DFT results

## Re₈V (I4/mmm, tetragonal)
PET-OMAD-S (machine-learned potential) results
remark: without LO-TO splitting
ω_max(Γ): 244 1/cm

## UNaO₄ (R3̄m, rhombohedral), biaxially strained by +1.2% in the (0001) plane
DFT (PBEsol) results
remark: without LO-TO splitting
ω_max(Γ): 745 1/cm